Within transition-state theory on r²SCAN+rVV10, bis(ethylbenzene)molybdenum adsorbed on hydroxylated monoclinic ZrO2(-111), with 4.5 bridging OH per nm² (1.33 nm² cell, gas at 10 Pa) (remark: not checked against measurements) is found to have a log10 of the equilibrium fractional coverage by the intact molecule, ignoring reactions (250 °C) of -4.1.

Within r²SCAN on r²SCAN+rVV10 geometries, the reaction Hf-O + H2 → Hf-H + H-O of one molecule with one Hf-O bond in HfSiO₄ glass (one typical site: 2.07 Å bond, attacked Hf with 6 O neighbors, leaving O with 1 Si and 2 Hf neighbors, angles to the bond 100° and 141°) (remark: not checked against measurements; a learned potential made the glass; the search is unsure in glasses with a metal) is found to have an energy of the molecule beside the bond before it reacts (relative to the free gas and the empty glass) of 0.28 eV.

Within HSE06 on r²SCAN geometries, an O atom (bonded to 2 In and 1 Ga; to 1 In, 2 Ga and 1 Zn without the defect; 1.65 Å from the defect) at an O vacancy (charge +2; the missing O was bonded to 3 In; nearest metals In at 1.9 Å, In at 2.3 Å, In at 2.3 Å, Ga at 3.0 Å and Ga at 3.5 Å) in amorphous InGaZnO4 (cooled at 3 K/ps) (remark: such values missed their lab check; a learned potential made the glass) is found to have a quadrupole coupling C_Q of ¹⁷O of 6.28 MHz.

A C atom (in a molecule with no bond to the surface; bonded to 3 H and C) of intact adsorbed EtOH on amorphous SiO2 with 4.1 OH per nm² (coverage 0.69 per nm²) was studied in r²SCAN ΔSCF on r²SCAN+rVV10 geometries (remark: not checked against measurements; one small patch, and a learned potential made the glass; the surface is metastable, as it has a lower form), where its core-level C 1s binding-energy shift (relative to C bonded to 3 H and C in gaseous EtOH) equals -0.46 eV, its initial-state part of the C 1s shift (relative to C bonded to 3 H and C in gaseous EtOH) equals 0.42 eV and its final-state (screening) part of the C 1s shift (relative to C bonded to 3 H and C in gaseous EtOH) equals -0.88 eV.